Computed values

diamond-cubic Ge (Fd-3m, #227) by r2SCAN -> energy of formation 0.00 eV per atom
CoFeAs (P-62m, #189) by r2SCAN -> energy of formation -0.03 eV per atom
Tc2ZnSi3 (P4mm) by r2SCAN -> energy of formation -0.46 eV per atom
NbV2O6 (Pca21) by r2SCAN+U -> energy of formation -2.70 eV per atom
V2IrO6 (Cmmm, #65) by r2SCAN -> energy of formation -2.05 eV per atom
AuSr3PO2 (P3m1, #156) by r2SCAN -> energy of formation -2.07 eV per atom
SnFe4Se3S2 (P-1, #2) by r2SCAN+rVV10 -> energy of formation -0.44 eV per atom
L10 NiCo by r2SCAN -> energy of formation -0.01 eV per atom